Computed values

## hydroxylated ZrO2(-111) in the monoclinic phase, with 4.5 bridging OH/nm², H2 adsorbed on a full inhibitor layer of acetic acid (bound by AcOH + OH* → C2H3O2* + H2O; 4.5 per nm²), A = 1.33 nm², P = 10 Pa
transition-state theory on r²SCAN+rVV10 results
remark: this method missed its lab check on layers' densities and losses
log10 θeq of the intact molecule at 250 °C, neglecting reactions: -7.5

## gas-phase reaction ReCp(CO)2(PMe3) → ReCp(CO)2 + PMe3
a collision-limit estimate on ωB97M-V//PBE0-D3(BJ) results
remark: not checked against measurements
log10 of an upper bound on the high-pressure rate constant in s⁻¹ at 200 °C: -12.7
log10 of an upper bound on the high-pressure rate constant in s⁻¹ at 300 °C: -7.1
log10 of an upper bound on the high-pressure rate constant in s⁻¹ at 400 °C: -3.2

## gaseous Zr(MeCp)2Me, name: methylbis(methylcyclopentadienyl)zirconium
binary-encounter-Bethe (BEB) theory on Hartree-Fock orbitals with an ωB97M-V threshold results
remark: not checked against measurements; Hartree-Fock's electronic state may differ from DFT's
total electron impact ionisation cross-section at 8 eV: 0.641 Å²
total electron impact ionisation cross-section at 10 eV: 1.91 Å²
total electron impact ionisation cross-section at 12 eV: 4.02 Å²
total electron impact ionisation cross-section at 15 eV: 7.30 Å²
total electron impact ionisation cross-section at 20 eV: 14.5 Å²
total electron impact ionisation cross-section at 30 eV: 25.0 Å²

## wurtzite Al0.75Sc0.25N containing 12.5 at.% gadolinium relative to total cations, cell and ions relaxed to zero stress, one Al30Sc12Gd6N48 SQS cell, single ferroelectric domain
r²SCAN+rVV10 results
remark: not checked against measurements
C11: 270 GPa
C12: 144 GPa
C13: 126 GPa
C33: 210 GPa
C44: 91 GPa

## CH3CHCH* → CH2CHCH* + H* on the Si-terminated tetragonal MoSi2(112) surface
rev-vdW-DF2 results
remark: not checked against measurements
energy of reaction with all species adsorbed separately: -0.37 eV

## amorphous Si3N4 with 4.3 NH2 and 4.3 NH per nm², bis(cyclopentadienyl)ruthenium adsorbed on a full inhibitor layer of acetic acid (bound by AcOH + NH2* → C2H3O2* + NH3; 4.3 per nm²), less one molecule per cell,, 1.16 nm² cell, gas at 10 Pa
transition-state theory on optB88-vdW//r²SCAN+rVV10 results
remark: not checked against measurements; one patch of a glass that a learned potential made; the slab has a lower form; with estimated vibrations
log10 θeq of the intact molecule at 250 °C, neglecting reactions: -3.9

## F-terminated Ge(111) (one F per surface Ge atom), etch step (*Ge)3GeF + HF(g) → (*Ge)2GeF2 + *GeH (HF breaking the Ge-Ge back bond), supercell cross-section 1.25 nm²
HSE06-D3(BJ)//r²SCAN+rVV10 results
remark: r2SCAN+rVV10 missed its lab check on barriers
energy barrier from the adsorbed reactants to the transition state: 2.05 eV
reverse activation barrier: 1.08 eV
overall forward barrier (maximum energy rise between any two states in reaction order): 2.05 eV

## In-Ga-Zn oxide (amorphous, 1:1:2 metal atomic ratio), O atom (bonded to 1 In, 1 Ga and 1 Zn at 1.82 to 2.11 Å), undefected host, quenched structure no. 5
LAK on r²SCAN geometries results
remark: such values missed their lab check; a learned potential made the glass
¹⁷O quadrupole coupling C_Q (eQV_zz/h): 4.10 MHz